According to r2SCAN, Y₃CoZn in P1̄ has a largest spin magnetic moment in an atom-centered sphere of 1.31 Bohr magnetons. According to r2SCAN, ThCr2Si2-type NpCo₂Si₂ has a largest spin magnetic moment in an atom-centered sphere of 3.50 Bohr magnetons. According to r2SCAN, Ti4V3Cr5 in Amm2 has a largest spin magnetic moment in an atom-centered sphere of 0.98 Bohr magnetons, an average spin splitting in the highest 1 eV of occupied states of 0.026 eV and an average spin splitting within 1 eV above the conduction band minimum of 0.024 eV. At the r2SCAN level, SrCmAtO₆ in P3̄1c shows a largest spin magnetic moment in an atom-centered sphere of 6.31 Bohr magnetons.